{"formula": "Hg2Zn4S5Se", "sg": "#160", "case": "-1% equibiaxial strain in (0001)", "xc": "DFT (PBEsol)", "remark": "without LO-TO splitting", "top zone-centre optical mode [cm⁻¹]": 337}
{"formula": "Cu2TeI3Br3", "sg": "#1", "xc": "r²SCAN+D3(BJ)", "remark": "doubtful", "electron band mass [m_e]": 0.56}